According to r2SCAN+rVV10, a free-standing (001) film of 12 cation layers cut from polar orthorhombic (Pca21) ZrO2 (polar axis c, bare, faces named by its polarization as cut) (remark: this method missed its lab check; the film left that phase as it relaxed, and what it became depends on the search) has an interlayer relaxation between cation layers 7 and 8 relative to the bulk (numbered from the positive polar surface) of -8.5 %, an interlayer relaxation between cation layers 8 and 9 relative to the bulk (numbered from the positive polar surface) of 11.9 %, an interlayer relaxation between cation layers 9 and 10 relative to the bulk (numbered from the positive polar surface) of -8.8 %, an interlayer relaxation between cation layers 10 and 11 relative to the bulk (numbered from the positive polar surface) of 12.1 % and an interlayer relaxation between cation layers 11 and 12 relative to the bulk (numbered from the positive polar surface) of -10.5 %. At the r2SCAN+rVV10 level, a vacuum-separated Hf<sub>0.5</sub>Zr<sub>0.5</sub>O<sub>2</sub> (110) slab containing 8 cation layers and constructed from the monoclinic structure (space group P21/c) (ordering: alternating Hf/Zr planes, biaxial strain: -1.5%, adsorbates: none) (remark: this method missed its lab check) shows a cation interlayer relaxation Δd_7,8 vs. bulk (counted from the higher-E<sub>vac</sub> surface) of -15.2 %.